Computed values

r2SCAN-D4//ωB97X-D3(BJ) gives the gas-phase ion-pair formation e⁻ + V(OMe)4 → V(OMe)3⁺ + OCH3⁻ + e⁻ (remark: not checked against measurements) a minimum energy thermochemically required for the reaction at 0 K of 8.53 eV.

r2SCAN+rVV10//rev-vdW-DF2 gives CH₄ on Mo(110) (remark: the same calculation in rev-vdW-DF2 missed its lab check on binding energies) a harmonic Gibbs free energy of adsorption at 10 Pa and 200 °C of 0.61 eV, a harmonic Gibbs free energy of adsorption at 10 Pa and 300 °C of 0.76 eV and a harmonic Gibbs free energy of adsorption at 10 Pa and 400 °C of 0.90 eV.

DD-r2SCAN predicts that a N dopant on an O site (N_O) in IGZO in P2/m, #10 (ordered-cation model, O site with local environment Ga×2, Zn×2, mean 1.99 Å, N↑ − N↓ equivalent to 2 μB at q = +3 and 1 μB at q = +2) (remark: one charge is never the lowest (negative U); the spin is unsure; an unsure charge correction; such values missed their lab check) has a ΔE_rel at q = +3, initial geometry q = +2 of 1.46 eV, a S (q = +3, from the q = +2 geometry) of 61, an effective mode energy in charge state +3, one-dimensional +3/+2 configuration coordinate of 21 meV, a ΔE_rel at q = +2, initial geometry q = +3 of 1.71 eV, a S (q = +2, from the q = +3 geometry) of 64 and an effective mode energy in charge state +2, one-dimensional +3/+2 configuration coordinate of 24 meV.

HISS gives a Li dopant on a Zr site (Li_Zr) in m-zirconia (net spin moment: 0 μB for charge -1, 1 μB for charge -2) (remark: one charge is never the lowest (negative U); one vibration describes it poorly; the host also self-traps holes; such barriers missed their lab check, and real ones can be far lower) a classical activation energy for hole capture at charge -2, from the CC diagram of 0.67 eV.

r²SCAN gives an O atom (bonded to 1 In and 2 Ga; to 2 In and 2 Ga without the defect; 2.76 Å from the defect) at an O vacancy holding one H (charge -1; as H on metal; the missing O was bonded to 2 In and 1 Ga; nearest metals Ga at 1.7 Å, In at 2.3 Å, In at 2.4 Å, Ga at 3.1 Å and In at 3.2 Å) in amorphous In-Ga oxide (In:Ga = 1:1) (remark: such values missed their lab check; a learned potential made the glass; metals trap two of the electrons, and in HSE06 such forms are almost never as stable as charge +1) a C_Q(¹⁷O) of 5.08 MHz and an EFG asymmetry parameter η of 0.20.

RPBE//rev-vdW-DF2 predicts that the reaction Al(CH3)2(Cp)* → Al(CH3)2* + (Cp)* on Al-terminated θ-CuAl2(001) (remark: this method puts whole depositions too far uphill) has a ΔE of reaction with adsorbates at infinite separation of -0.61 eV.

PBEsol with spin–orbit coupling + Landauer transport gives the W2N (fcc metal with ordered N in half of its octahedral holes)(001) / fcc Ir(111) junction (stacking from bottom to top, 5:15 coincidence cell, strain ≤ 2.1%, close-packed rows rotated by 4° from one crystal to the next) (remark: the same calculation in r2SCAN missed its lab check on sharp joins of pure metals; an idealized interface; may not be converged; a lower structure may exist) a Sharvin-corrected specific resistance of 2.39 fΩ m², an average reflected fraction of electrons incident from the lower W₂N crystal of 56.3 %, an average probability that an electron coming from the upper Ir is reflected of 84.1 % and a ballistic Landauer conductance per unit area of 0.2940 ×10¹⁵ S/m².

r2SCAN+rVV10 gives HBr-adsorbed α-quartz SiO₂(0001) (0.7 molecules/nm², initially bare with Si–O–Si termination) (A = 1.44 nm² per surface cell) (remark: a rebuilt layer, which a real surface needn't reach) a ΔV_vac relative to the unmodified surface, referenced to the bulk-like potential in the slab interior of -0.16 eV.

LAK + Boltzmann transport with a constant mean free path predicts that NiLaP in P6₃/mmc, #194 (r²SCAN geometry) (remark: the same calculation in r2SCAN missed its lab check; so anisotropic that a polycrystal's value can lie far from the mean) has an ordinary low-field Hall coefficient RH for B ∥ a at 295 K (negative for electrons) of -0.923 ×10⁻¹⁰ m³/C, a low-field ordinary Hall coefficient RH at 295 K for B ∥ c of 0.328 ×10⁻¹⁰ m³/C and a direction-averaged ordinary low-field Hall coefficient RH at 295 K (negative for electrons) of -0.506 ×10⁻¹⁰ m³/C.

GGA-PBEsol predicts that Mn substituting for Al at the Σ5 (310)[001] symmetric tilt grain boundary in CsCl-type RhAl (one solute atom per 0.84 nm²) (remark: not checked against measurements) has an E_seg,min (from a substitutional site in bulk RhAl, negative if bound) of 0.05 eV.

rev-vdW-DF2 gives the reaction Co(CO)3(NO)(g) + 9/2 SiH2Cl2(g) → CoSi2(s) + 5/2 SiCl2(g) + 3 CO(g) + 4 HCl(g) + NH3(g) + H2O(g) (remark: this method missed its lab check, putting depositions too far uphill) a reaction energy (electronic) of 4.52 eV, a ΔG_rxn (200 °C, each gas at 1 bar) of 0.65 eV, a ΔG_rxn (300 °C, each gas at 1 bar) of -0.16 eV and a ΔG_rxn (400 °C, each gas at 1 bar) of -0.96 eV.

TASK on r2SCAN geometries gives the (110) APB in indium phosphide in F4̄3m, #216 (with a lateral rigid-body shift off the ideal structure, periodically repeated every 29 Å) (remark: not checked against measurements) a computed decrease in band gap of 0.541 eV, a valence band edge shift with respect to the perfect crystal of 0.503 eV and a conduction band minimum relative to that of the pristine bulk of -0.038 eV.